{"formula": "the gas-phase reaction SiH3(CH2Ph) → SiH2 + toluene", "xc": "ωB97M(2)//PBE0-D3(BJ)", "remark": "the same calculation in ωB97M-V missed its lab check", "enthalpy of activation at 298 K (one step) [kJ mol⁻¹]": 293.3}
{"formula": "amorphous indium gallium zinc oxide with an atomic ratio of In:Ga:Zn = 3:1:2", "case": "O atom (bonded to 2 In and 2 Zn; 2.94 Å from the defect) at interstitial H (charge -1; as H on metal; nearest metals In at 1.7 Å, Zn at 2.4 Å, Zn at 2.4 Å, Zn at 2.5 Å and In at 2.8 Å)", "xc": "HSE06 on r²SCAN geometries", "remark": "such values missed their lab check; a learned potential made the glass; usually not the lowest form at this charge", "oxygen-17 quadrupolar coupling C_Q [MHz]": 1.53}